Calculated properties

CaNb2O6 (calcium niobium oxide) (No. 12) by r²SCAN → highest mode slope 3.0 cm-1/GPa, highest mode Gruneisen parameter 0.34, least Gruneisen parameter of modes from 50 cm-1 -1.24, bulk modulus 99 GPa
Sr2YMnS5 (strontium yttrium manganese sulfide) (No. 36), temp. 300 K by r²SCAN → frequency below which heat is carried in 100 nm grains (50%) 54 cm-1, frequency below which heat is carried in 100 nm grains (90%) 141 cm-1